compound  space group  system  theory  remark  result
CrMg$_{3}$Pt$_{12}$  P4/mmm  -  r2SCAN  -  a-axis lattice constant 3.916 Å; cell parameter along the c axis 15.70 Å
Mo$_{3}$W$_{4}$  C2/m  -  r2SCAN  -  a-axis lattice constant 9.484 Å; cell length b 4.471 Å; cell parameter along the c axis 5.242 Å
GaSrZn$_{3}$  I4mm  Al$_{Ga}$, substituted fraction x = 1/5  HSE06  -  substitution energy E$_{sub}$ 0.4 eV
VMoMnFeAl  R3m  -  SevenNet-0 (machine-learned potential)  -  single-crystal elastic constant C44 26.67 GPa; Poisson's ratio from the Hill-averaged bulk and shear moduli 0.393; polycrystalline longitudinal sound velocity 5.454 km s⁻¹; v$_{t}$ (polycrystal) 2.286 km s⁻¹; Debye temperature from elastic constants 328.0 K
Hg2MgCd5Te8  Pm  -  PET-OMat-S (machine-learned potential)  -  formation energy per atom -0.4 eV per atom
Mn$_{3}$TaV$_{2}$  P4/mmm  neutral B$_{i}$, 24-atom supercell, referenced to the pure elements  MACE-MPA-0 (machine-learned potential)  -  ΔE$_{f}$ 1.4 eV
SrCaMg4O6  C2/m  -  LDA  doubtful: it includes the strain energy of another functional's geometry  formation energy per atom -3.0 eV per atom
Pb2ZrSnO6  R3  -  HSE06  -  theoretical energy gap 4.1 eV
Mg2Au9Zn  P4/mmm  neutral B interstitial, 24-atom cell  r2SCAN+SOC  -  electronic DOS in a window of about ±0.4 eV centered on the Fermi energy 0.274 states/eV per atom
GeIrTi  P$\bar{6}$m2  (11$\bar{2}$0) surface, d$_{slab}$ = 4.2 Å  optB88-vdW  -  electronic DOS in a window of about ±0.2 eV centered on the Fermi energy 0.967 states/eV per atom
AuLaPb  Cmc2$_{1}$  Y$_{La}$, substituted fraction x = 1/8  r2SCAN+rVV10  doubtful: it includes the strain energy of another functional's geometry  substitution energy E$_{sub}$ 0.3 eV
Cs$_{2}$Pb$_{2}$Se$_{4}$Sr  C2/m  (100) surface, d$_{slab}$ = 8.3 Å  HSE06  -  theoretical minimum direct energy gap 2.259 eV
Al$_{8}$CoSc$_{2}$  P4/mmm  -  HSE06  -  electronic DOS in a window of about ±0.4 eV centered on the Fermi energy 0.258 states/eV per atom
Ru2Co3  C2/m  (100) surface, 3.6 Å film  mBEEF  -  work function 4.7 eV
MgLa2GeO6  R-3  Ag substituting for Mg, 1 in 4  DSH  -  theoretical largest gap near E$_{F}$ 3.234 eV; theoretical ε(lowest unoccupied) − ε(highest occupied) 3.080 eV; M$_{tot}$ per cell 1 μB; highest spin magnetic moment among all atomic sites 0.610 μB
Sc3Cu2Al  P4/mmm  -  PBEsol  -  average volume per atom 17 Å³/atom
Y2Rh3Cu  R-3m  neutral Y vacancy, 24-atom cell, from the pure elements  HSE06  doubtful: it includes the strain energy of another functional's geometry  ΔE$_{f}$ 1.9 eV
Ga$_{3}$InP$_{3}$Sb  Pmm2  neutral V$_{In}$, simulation box of 32 atoms  PBEsol  -  electronic DOS in a window of about ±0.4 eV centered on the Fermi energy 0.197 states/eV per atom
Ag$_{5}$Au$_{4}$Pd  P4/mmm  neutral V$_{Ag}$ (site 2 of 3), simulation box of 40 atoms  PBEsol  -  electronic DOS in a window of about ±0.4 eV centered on the Fermi energy 0.347 states/eV per atom
ordered Hg$_{0.25}$Zn$_{0.75}$Se  Pmn2$_{1}$  -  LDA+U  -  theoretical largest gap near E$_{F}$ 0.582 eV; theoretical ε(lowest unoccupied) − ε(highest occupied) 0.582 eV
ordered GaP$_{0.25}$Sb$_{0.75}$  R3m  Sn$_{Ga}$ (site 1 of 4), substituted fraction x = 1/16  r2SCAN  -  a-axis lattice constant 4.262 Å; cell parameter along the c axis 41.52 Å; mean distance between the dopant and its 4 nearest neighbours 2.718 Å; ΔV/V (per-atom volumes) 2.165 %
AlLuPd  P31m  Ag$_{Pd}$ (6-fold site), substituted fraction x = 1/9  r2SCAN+rVV10  -  substitution energy E$_{sub}$ 1.6 eV
Al$_{5}$Ni$_{2}$  C2/c  (001) surface, d$_{slab}$ = 9.9 Å  r2SCAN  -  theoretical energy gap 0.0 eV
AlGa$_{6}$Sb$_{7}$  Imm2  In$_{Ga}$ (site 2 of 3), substituted fraction x = 1/12  HSE06  -  substitution energy E$_{sub}$ 0.1 eV
CuGa$_{2}$Pd$_{3}$  P4/mmm  -  r2SCAN  -  average volume per atom 14 Å³/atom
YAgSSe  P21  As substituting for Se, 1 in 8  r2SCAN  -  theoretical largest gap near E$_{F}$ 1.119 eV; theoretical ε(lowest unoccupied) − ε(highest occupied) 0.000 eV
PdGaO2  R-3m  (11-20) surface, 7.3 Å film  r2SCAN  -  work function 4.4 eV
Al$_{4}$As$_{5}$In$_{2}$P  Cm  Si$_{As}$ (site 3 of 5), substituted fraction x = 1/15  r2SCAN  -  a-axis lattice constant 13.60 Å; cell length b 4.048 Å; cell parameter along the c axis 11.64 Å; mean distance between the dopant and its 4 nearest neighbours 2.499 Å; ΔV/V (per-atom volumes) 0.036 %
Al$_{4}$Ga$_{3}$LaO$_{12}$  Cm  -  rMS-RPBEl  doubtful: it includes the strain energy of another functional's geometry  mixing energy relative to LaAlO$_{3}$ and GaAlO$_{3}$ in the P21/m structure 77.27 meV per atom
Ag$_{6}$Ca$_{5}$Sr  P2/m  neutral V$_{Ca}$ (site 1 of 3), simulation box of 24 atoms  r2SCAN  -  mean outward displacement of first-shell atoms from the defect site 0.568 Å; displacement d$_{max}$ of the most displaced host atom 1.274 Å
AlGa$_{2}$InP$_{4}$  P3m1  Sn$_{In}$, substituted fraction x = 1/4  rVV10  -  theoretical largest gap near E$_{F}$ 0.997 eV; theoretical ε(lowest unoccupied) − ε(highest occupied) 0.000 eV
CaBi  P4/mmm  -  r2SCAN  -  formation energy per atom -0.8 eV per atom